Computed values

When Ir (fcc) sigma-7 (321)[-111] symmetric tilt grain boundary with Cl solute (one solute per 0.83 nm² of boundary area) is calculated with r2SCAN meta-GGA (remark: this method missed its lab check), the segregation energy from a substitutional site in bulk Ir (negative if bound) (most stable site) is -2.24 eV.